DFT results

We ran PBEsol ΔSCF on r²SCAN+rVV10 geometries on a C atom (bonded to H and 2 N) of intact adsorbed imidazole on 0.25 ML O(hcp)/Ru(0001)-(2×2) (θ = 0.99 nm⁻²) (remark: its lab check passed, but had no case like this) and found that its core-level C 1s binding energy (from the Fermi level, calibrated to one measured line) is 285.96 eV.
When Co(In) in bixbyite indium sesquioxide (charge +1, spin 1/2, on the In site with 6 O at a mean 2.18 Å, about S6 symmetry, nucleus: In with 6 O at 2.11 to 2.22 Å, 3.82 Å from the atom with the most spin, mean of 6 alike) is calculated with PBEsol on HSE06 geometries, the quadrupole coupling eQVzz/h of ¹¹⁵In is -139 MHz and the net spin on the atom (in its Voronoi cell) is 0.001 electrons.
When Sn substituting for Co at the Σ11 (113)[1-10] symmetric tilt grain boundary in fluorite CoSi2 (one solute atom per 0.94 nm²) is calculated with r²SCAN (remark: not checked against measurements; the host has moments that may be an artifact; the fracture surfaces are metastable), the Rice-Wang change in the work of separation per solute atom (negative if embrittling) (solute at its most stable site on either fracture surface) is -3.45 eV, the change in the work of separation per area (solute at its most stable site on either fracture surface) is -0.59 J/m² and the free-surface segregation energy from a substitutional site in bulk CoSi2 (negative if bound) (solute at its most stable site on either fracture surface) is -4.41 eV.
We ran r²SCAN+rVV10 on Ru(EtCp)2 adsorbed on hydroxylated anatase TiO2(001), with 4.7 terminal OH per nm² (molecular adsorbate, areal density 0.78 nm⁻²) (remark: the real surface's reconstruction is left out) and found that its net Bader charge on the adsorbate is 0.09 e and its vacuum level shift on adsorption is -0.44 eV.
We ran PBEsol (partly with r²SCAN force constants) + T-matrix and Boltzmann transport on H(N) in c-boron nitride (charge state +1, 1 unpaired electron, free-carrier scattering neglected, defect concentration 1 × 10²⁰ cm⁻³) (remark: the same calculation in r2SCAN missed its lab check on dopants that give free carriers; the defect's scattering is probably a little low; leaves out scattering by the defect's spin or reorientation; from a small supercell, whose images affect the defect strongly) and found that its mean phonon-defect scattering rate from the force-constant change alone (3 THz) is 1.3 ns⁻¹, its mean phonon-defect scattering rate from the force-constant change alone (4 THz) is 7.4 ns⁻¹, its mean phonon-defect scattering rate from the force-constant change alone (6 THz) is 410 ns⁻¹, its mean phonon-defect scattering rate from the force-constant change alone (8 THz) is 35 ns⁻¹, its mean phonon-defect scattering rate from the force-constant change alone (12 THz) is 200 ns⁻¹ and its mean phonon-defect scattering rate from the force-constant change alone (16 THz) is 160 ns⁻¹.
When the gas-phase dissociative electron attachment e⁻ + Rh(CO)2(NO) → Rh(CO)2⁻ + NO is calculated with CCSD(T)//ωB97X-D3(BJ) (remark: not checked against measurements; some of this molecule's thresholds have a large triples correction), the thermochemical threshold energy at 0 K is -0.13 eV.
When CH3I/Co(0001) is calculated with r²SCAN+rVV10//rev-vdW-DF2 (remark: the same calculation in rev-vdW-DF2 missed its lab check on binding energies), the harmonic free energy of adsorption at 10 Pa (200 °C) is 0.02 eV, the harmonic free energy of adsorption at 10 Pa (300 °C) is 0.24 eV and the harmonic free energy of adsorption at 10 Pa (400 °C) is 0.45 eV.
We ran ωB97M-V//ωB97X-D3(BJ) on the gas-phase dissociation Mo(C6H6)(CO)2⁺ → Mo(CO)2 + C6H6⁺ (remark: not checked against measurements; a ground state's spin is unsure) and found that its dissociation energy at 0 K is 5.42 eV.
When As-site-doped InAs (F-43m) with 2.8×10²⁰ Se atoms per cm³ (1.56% of that sublattice) (regular array of uncharged dopant atoms, r2SCAN+rVV10-optimized cell of the undoped host, spin-orbit effects omitted) is calculated with r²SCAN (remark: not checked against measurements), the band velocity relative to the undoped band's (corrected for the array's band folding, at the Fermi surface) is 0.99, the spectral weight kept by the unfolded band (at the Fermi surface) is 98 %, the share of the band on Se (at the Fermi surface) is 1.6 % and the share of the band on the replaced atom before doping (at the Fermi surface) is 0.6 %.
When the first intermediate in the aqueous cleavage of the Si-O bond of SiF3-OSi(OH)3 (a cluster model of SiO2) by two HF (3 further explicit waters, etchant at 1 mol/L, its parts already together, associative path; at this point: adduct) is calculated with ωB97M-V/SMD//B3LYP-D4, the Si-O Wiberg bond order (bond to the leaving group) is 0.67, the intrinsic atomic orbital charge on the central Si is 2.06 e and the intrinsic atomic orbital charge on the leaving O is -1.03 e.
When HfCl4 adsorbed on a full inhibitor layer of butanethiol (bound by BuSH → C4H9S* + H*; 4.4 per nm²), less one molecule per cell, on clean NiSi(010) (Pnma setting, b the shortest axis) (A = 1.13 nm² per cell) is calculated with optB88-vdW//r²SCAN+rVV10 (remark: not checked against measurements; includes a rearrangement of the surface; the reference layer relaxed to a lower form; the slab has a lower form), the molecular adsorption energy (negative if bound) is -1.35 eV.
We ran r²SCAN+rVV10 on Mo on free-standing pristine graphene under +6% biaxial strain (tensile) (relaxed adsorption geometry) (remark: this method missed its lab check) and found that its distance from the sheet's mid-plane is 1.59 Å.